Calculated properties

When gaseous RhH2Cl⁺ (rearranged, cation of: chlorodihydridorhodium) is calculated with ωB97M-V//ωB97X-D3(BJ) (remark: a ground state's spin is unsure), the ground-state spin multiplicity (2S + 1) is 2.
When gaseous AlMe(NMe2)⁺ (cation of: (dimethylamido)(methyl)aluminium) is calculated with ωB97M-V//ωB97X-D3(BJ), the ground-state spin multiplicity (2S + 1) is 1.
When gaseous MoCl4(NCMe)⁺ (cation of: (acetonitrile)tetrachloromolybdenum) is calculated with ωB97M-V//ωB97X-D3(BJ), the ground-state spin multiplicity (2S + 1) is 2.
When gaseous FeH(CO) (name: carbonylhydridoiron) is calculated with ωB97M-V//ωB97X-D3(BJ), the ground-state spin multiplicity (2S + 1) is 4.
When gaseous MoCl4F is calculated with ωB97M-V//ωB97X-D3(BJ), the spin multiplicity of the ground state is 2.
We ran ωB97M-V//ωB97X-D3(BJ) on gaseous MoCl2(PMe3) (name: dichloro(trimethylphosphine)molybdenum) and found that its ground-state spin multiplicity (2S + 1) is 5.
When gaseous InH2(PH3)⁻ (anion of: dihydrido(phosphine)indium) is calculated with ωB97M-V//ωB97X-D3(BJ), the ground-state spin multiplicity (2S + 1) is 1.
When gaseous InMe(NEtMe)⁻ (anion of: (ethylmethylamido)(methyl)indium) is calculated with ωB97M-V//ωB97X-D3(BJ), the ground-state spin multiplicity (2S + 1) is 1.
When gaseous RhClBr⁺ (cation of: bromochlororhodium) is calculated with ωB97M-V//ωB97X-D3(BJ) (remark: a ground state's spin is unsure), the ground-state spin multiplicity (2S + 1) is 3.
We ran ωB97M-V//PBE0-D3(BJ) on gaseous Co(C5Me5)2 and found that its ground-state multiplicity is 2.
When gaseous RuBr(CO)4⁺ (cation of: bromotetracarbonylruthenium) is calculated with ωB97M-V//ωB97X-D3(BJ), the ground-state spin multiplicity (2S + 1) is 1.
When gaseous Cr(acnac)3 (acnac: 4-methylamino-3-penten-2-onato) is calculated with ωB97M-V//PBE0-D3(BJ), the ground-state multiplicity is 4.
When gaseous CoMe2 (name: dimethylcobalt) is calculated with ωB97M-V//ωB97X-D3(BJ), the ground-state spin multiplicity (2S + 1) is 4.
We ran ωB97M-V//PBE0-D3(BJ) on gaseous ZnBr and found that its ground-state multiplicity is 2.
We ran ωB97M-V//ωB97X-D3(BJ) on gaseous SnHBr (name: bromohydridotin) and found that its ground-state spin multiplicity (2S + 1) is 1.
We ran ωB97M-V//ωB97X-D3(BJ) on gaseous Sb(SH) (name: (sulfanyl)antimony) and found that its ground-state spin multiplicity (2S + 1) is 3.
When gaseous Fe(dmbd)(CO)2⁺ (cation of: dicarbonyl(2,3-dimethylbutadiene)iron) is calculated with ωB97M-V//ωB97X-D3(BJ) (remark: a ground state's spin is unsure), the ground-state spin multiplicity (2S + 1) is 2.
When gaseous CoCl2(NMe3)⁻ (anion of: dichloro(trimethylamine)cobalt) is calculated with ωB97M-V//ωB97X-D3(BJ), the ground-state spin multiplicity (2S + 1) is 3.
We ran ωB97M-V//ωB97X-D3(BJ) on gaseous Hf(NEtMe)2 (name: bis(ethylmethylamido)hafnium) and found that its ground-state spin multiplicity (2S + 1) is 1.
We ran ωB97M-V//PBE0-D3(BJ) on gaseous MoCl5(OMe2) and found that its ground-state multiplicity is 2.
When gaseous PtO2⁺ (cation of: platinum dioxide) is calculated with ωB97M-V//ωB97X-D3(BJ) (remark: spin-contaminated), the ground-state spin multiplicity (2S + 1) is 2.
We ran ωB97M-V//PBE0-D3(BJ) on gaseous WCl5(OH2) and found that its ground-state multiplicity is 2.
We ran ωB97M-V//ωB97X-D3(BJ) on gaseous TiF(NH2) (name: amidofluorotitanium) and found that its ground-state spin multiplicity (2S + 1) is 3.
When gaseous AlH2 is calculated with ωB97M-V//PBE0-D3(BJ), the ground-state multiplicity is 2.
When gaseous GeOBr⁺ (rearranged, cation of: bromooxogermanium) is calculated with ωB97M-V//ωB97X-D3(BJ), the ground-state spin multiplicity (2S + 1) is 1.
We ran ωB97M-V//ωB97X-D3(BJ) on gaseous Ru(allyl)⁻ (anion of: (allyl)ruthenium) (remark: a ground state's spin is unsure; spin-contaminated; lacks the spin-orbit correction) and found that its ground-state spin multiplicity (2S + 1) is 1.
When gaseous IrCp(CNMe)⁺ (cation of: (cyclopentadienyl)(methyl isocyanide)iridium) is calculated with ωB97M-V//ωB97X-D3(BJ), the ground-state spin multiplicity (2S + 1) is 2.
When gaseous FeO(OH)⁺ (cation of: hydroxooxoiron) is calculated with ωB97M-V//ωB97X-D3(BJ), the ground-state spin multiplicity (2S + 1) is 5.
When gaseous ZrEtCl2⁺ (cation of: dichloro(ethyl)zirconium) is calculated with ωB97M-V//ωB97X-D3(BJ), the ground-state spin multiplicity (2S + 1) is 1.
We ran ωB97M-V//ωB97X-D3(BJ) on gaseous V(OH)4⁻ (anion of: tetrahydroxovanadium) and found that its ground-state spin multiplicity (2S + 1) is 3.
When gaseous WCl2Br⁻ (anion of: bromodichlorotungsten) is calculated with ωB97M-V//ωB97X-D3(BJ), the ground-state spin multiplicity (2S + 1) is 5.
We ran ωB97M-V//ωB97X-D3(BJ) on gaseous Nb(NEt2)3 (name: tris(diethylamido)niobium) and found that its ground-state spin multiplicity (2S + 1) is 3.